Calculated properties

Q: What does r2SCAN meta-GGA give for BaFeGa3 (space group Pm-3m)?
A: The unscreened plasma energy of free electrons is 2.16 eV, the lowest plasmon is 12.36 eV, the sunlight absorbed by an opaque piece is 48 %, the daylight through a 10 nm film is 20 % and the mean interband ε2 from 800 to 2500 nm is 17.

Task: estimate the r2SCAN meta-GGA result for Ca5LaAg6 (space group Cmmm).
Answer: unscreened plasma energy of free electrons 4.27 eV, least unscreened plasma energy over polarisations 4.00 eV, lowest plasmon 10.21 eV, plasmonic quality −ε1/ε2 at 633 nm 0.16, sunlight absorbed by an opaque piece 33 % and daylight through a 10 nm film 39 %